Calculations on Sr2ZnS3 [Pnma] with AMSET without the carriers' screening of phonons (r2SCAN's bands fitted to HSE06's, with spin-orbit coupling) yield a mobility of electrons at 600 K by AMSET of 12 cm²/(V s), a peak power factor with electrons at 600 K by AMSET of 2.7 μW/(cm K²), a Seebeck coefficient with 10¹⁹ electrons per cm³ at 600 K by AMSET of -294 μV/K, a peak figure of merit with electrons at 600 K for an assumed lattice of 0.14, a mobility of electrons at 600 K by AMSET along the second-best axis of 10 cm²/(V s) and a rate at which polar phonons scatter electrons in the pure crystal at 600 K of 306.5 per ps.
Calculations on CaZn2As2 [P-3m1] (temperature: 600, carriers: electrons, doping: 19) with AMSET, without screening, in r2SCAN with spin-orbit coupling yield a mobility of electrons at 600 K by AMSET of 99 cm²/(V s), a Seebeck coefficient with 10¹⁹ electrons per cm³ at 600 K by AMSET of -287 μV/K and a peak power factor with electrons at 600 K by AMSET of 23.8 μW/(cm K²).
With AMSET without the carriers' screening of phonons (r2SCAN's bands fitted to HSE06's, with spin-orbit coupling), we obtain for MgZnSe2 [Pmn21] a mobility of electrons at 600 K by AMSET of 85 cm²/(V s), a peak power factor with electrons at 600 K by AMSET of 3.4 μW/(cm K²), a Seebeck coefficient with 10¹⁹ electrons per cm³ at 600 K by AMSET of -177 μV/K, a peak figure of merit with electrons at 600 K for an assumed lattice of 0.17, a mobility of electrons at 600 K by AMSET along the second-best axis of 83 cm²/(V s) and a rate at which polar phonons scatter electrons in the pure crystal at 600 K of 107.5 per ps.
With AMSET without the carriers' screening of phonons (r2SCAN's bands fitted to HSE06's, with spin-orbit coupling), we obtain for monoclinic Ga$_2$S$_3$ a mobility of electrons at 600 K by AMSET of 38 cm²/(V s), a peak power factor with electrons at 600 K by AMSET of 2.9 μW/(cm K²), a Seebeck coefficient with 10¹⁹ electrons per cm³ at 600 K by AMSET of -226 μV/K, a peak figure of merit with electrons at 600 K for an assumed lattice of 0.15, a mobility of electrons at 600 K by AMSET along the second-best axis of 31 cm²/(V s) and a rate at which polar phonons scatter electrons in the pure crystal at 600 K of 143.4 per ps.
With AMSET without the carriers' screening of phonons (r2SCAN's bands fitted to HSE06's, with spin-orbit coupling), we obtain for Ag$_2$InGaS$_4$ [I-4, tetragonal] a mobility of electrons at 600 K by AMSET of 103 cm²/(V s), a peak power factor with electrons at 600 K by AMSET of 4.3 μW/(cm K²), a Seebeck coefficient with 10¹⁹ electrons per cm³ at 600 K by AMSET of -182 μV/K, a peak figure of merit with electrons at 600 K for an assumed lattice of 0.21, a mobility of electrons at 600 K by AMSET along the second-best axis of 99 cm²/(V s) and a rate at which polar phonons scatter electrons in the pure crystal at 600 K of 77.4 per ps.
Calculations on AgMg2InS4 [Cm] with AMSET without the carriers' screening of phonons (r2SCAN's bands fitted to HSE06's, with spin-orbit coupling) yield a mobility of electrons at 600 K by AMSET of 42 cm²/(V s), a peak power factor with electrons at 600 K by AMSET of 2.9 μW/(cm K²), a Seebeck coefficient with 10¹⁹ electrons per cm³ at 600 K by AMSET of -213 μV/K, a peak figure of merit with electrons at 600 K for an assumed lattice of 0.15, a mobility of electrons at 600 K by AMSET along the second-best axis of 41 cm²/(V s) and a rate at which polar phonons scatter electrons in the pure crystal at 600 K of 153.5 per ps.
Calculations on Cu$_2$ZnGeTeS$_3$ [Cm, monoclinic] with AMSET without the carriers' screening of phonons (r2SCAN's bands fitted to HSE06's, with spin-orbit coupling) yield a mobility of electrons at 600 K by AMSET of 170 cm²/(V s), a peak power factor with electrons at 600 K by AMSET of 12.7 μW/(cm K²), a Seebeck coefficient with 10¹⁹ electrons per cm³ at 600 K by AMSET of -236 μV/K, a peak figure of merit with electrons at 600 K for an assumed lattice of 0.50, a mobility of electrons at 600 K by AMSET along the second-best axis of 175 cm²/(V s) and a rate at which polar phonons scatter electrons in the pure crystal at 600 K of 37.5 per ps.
With AMSET, without screening, in r2SCAN with spin-orbit coupling, we obtain for PbLu2Te4 [P2/m] (temperature: 600, carriers: electrons, doping: 19) a mobility of electrons at 600 K by AMSET of 19 cm²/(V s), a Seebeck coefficient with 10¹⁹ electrons per cm³ at 600 K by AMSET of -410 μV/K and a peak power factor with electrons at 600 K by AMSET of 14.0 μW/(cm K²).
With AMSET without the carriers' screening of phonons (r2SCAN's bands fitted to HSE06's, with spin-orbit coupling), we obtain for CaIr$_2$P$_2$ [P3$_2$21, trigonal] a mobility of electrons at 600 K by AMSET of 30 cm²/(V s), a peak power factor with electrons at 600 K by AMSET of 74.2 μW/(cm K²), a Seebeck coefficient with 10¹⁹ electrons per cm³ at 600 K by AMSET of -493 μV/K, a peak figure of merit with electrons at 600 K for an assumed lattice of 1.65, a mobility of electrons at 600 K by AMSET along the second-best axis of 29 cm²/(V s) and a rate at which polar phonons scatter electrons in the pure crystal at 600 K of 43.4 per ps.
With AMSET without the carriers' screening of phonons (r2SCAN's bands fitted to HSE06's, with spin-orbit coupling), we obtain for chalcopyrite LiInSe2 [I-42d] a mobility of electrons at 600 K by AMSET of 45 cm²/(V s), a peak power factor with electrons at 600 K by AMSET of 3.1 μW/(cm K²), a Seebeck coefficient with 10¹⁹ electrons per cm³ at 600 K by AMSET of -217 μV/K, a peak figure of merit with electrons at 600 K for an assumed lattice of 0.16, a mobility of electrons at 600 K by AMSET along the second-best axis of 45 cm²/(V s) and a rate at which polar phonons scatter electrons in the pure crystal at 600 K of 135.5 per ps.
Calculations on defect chalcopyrite HgIn2Te4 [I-4] with AMSET without the carriers' screening of phonons (r2SCAN's bands fitted to HSE06's, with spin-orbit coupling) yield a mobility of electrons at 600 K by AMSET of 221 cm²/(V s), a Seebeck coefficient with 10¹⁹ electrons per cm³ at 600 K by AMSET of -153 μV/K, a mobility of electrons at 600 K by AMSET along the second-best axis of 245 cm²/(V s), a rate at which polar phonons scatter electrons in the pure crystal at 600 K of 56.5 per ps, a share of polar phonons in the pure crystal's scattering of electrons at 600 K of 95 % and a conductivity with 10¹⁹ electrons per cm³ at 600 K by AMSET of 244 S/cm.
Calculations on CuZn$_2$InSe$_4$ [I-42m, tetragonal] with AMSET without the carriers' screening of phonons (r2SCAN's bands fitted to HSE06's, with spin-orbit coupling) yield a mobility of electrons at 600 K by AMSET of 247 cm²/(V s), a peak power factor with electrons at 600 K by AMSET of 5.7 μW/(cm K²), a Seebeck coefficient with 10¹⁹ electrons per cm³ at 600 K by AMSET of -144 μV/K, a peak figure of merit with electrons at 600 K for an assumed lattice of 0.28, a mobility of electrons at 600 K by AMSET along the second-best axis of 247 cm²/(V s) and a rate at which polar phonons scatter electrons in the pure crystal at 600 K of 49.9 per ps.
With AMSET without the carriers' screening of phonons (r2SCAN's bands fitted to HSE06's, with spin-orbit coupling), we obtain for Bi$_3$InS$_6$ [R3m, rhombohedral] a mobility of electrons at 600 K by AMSET of 33 cm²/(V s), a peak power factor with electrons at 600 K by AMSET of 3.0 μW/(cm K²), a Seebeck coefficient with 10¹⁹ electrons per cm³ at 600 K by AMSET of -231 μV/K, a peak figure of merit with electrons at 600 K for an assumed lattice of 0.16, a mobility of electrons at 600 K by AMSET along the second-best axis of 48 cm²/(V s) and a rate at which polar phonons scatter electrons in the pure crystal at 600 K of 145.4 per ps.
Calculations on ScInS$_3$ [I4$_1$/amd, tetragonal] (temperature: 600, bands: hse06, carriers: electrons, doping: 19) with AMSET without the carriers' screening of phonons (r2SCAN's bands fitted to HSE06's, with spin-orbit coupling) yield a mobility of electrons at 600 K by AMSET of 12 cm²/(V s), a mobility of electrons at 600 K by AMSET along the second-best axis of 17 cm²/(V s), a share of polar phonons in the pure crystal's scattering of electrons at 600 K of 100 %, a rate at which polar phonons scatter electrons in the pure crystal at 600 K of 215.6 per ps, a mobility with 10¹⁹ electrons per cm³ at 600 K by AMSET of 10 cm²/(V s) and a conductivity with 10¹⁹ electrons per cm³ at 600 K by AMSET of 16 S/cm.
Calculations on Mg3HgTe4 [I-42m] (temperature: 600, bands: hse06, carriers: electrons, doping: 19) with AMSET without the carriers' screening of phonons (r2SCAN's bands fitted to HSE06's, with spin-orbit coupling) yield a mobility of electrons at 600 K by AMSET of 61 cm²/(V s), a mobility of electrons at 600 K by AMSET along the second-best axis of 64 cm²/(V s), a share of polar phonons in the pure crystal's scattering of electrons at 600 K of 98 %, a rate at which polar phonons scatter electrons in the pure crystal at 600 K of 133.6 per ps, a mobility with 10¹⁹ electrons per cm³ at 600 K by AMSET of 49 cm²/(V s) and a conductivity with 10¹⁹ electrons per cm³ at 600 K by AMSET of 78 S/cm.
Calculations on Li$_2$CuSb [F-43m, cubic] with AMSET without the carriers' screening of phonons (r2SCAN's bands fitted to HSE06's, with spin-orbit coupling) yield a mobility of electrons at 600 K by AMSET of 54 cm²/(V s), a peak power factor with electrons at 600 K by AMSET of 26.5 μW/(cm K²), a Seebeck coefficient with 10¹⁹ electrons per cm³ at 600 K by AMSET of -379 μV/K, a peak figure of merit with electrons at 600 K for an assumed lattice of 0.92, a mobility of electrons at 600 K by AMSET along the second-best axis of 54 cm²/(V s) and a rate at which polar phonons scatter electrons in the pure crystal at 600 K of 59.1 per ps.